Calculated properties

We ran DFT (PBEsol) on RuAgKCl6 (space group P312) and found that its max. atomic spin moment m_s is 1.118 Bohr magnetons.
When a thin film exposing the (100) face of NiSr2O3Cl (roughly 8 Å in thickness, outermost Ni sites occupied by V) is calculated with HSE12, the max. atomic spin moment m_s is 1.691 Bohr magnetons.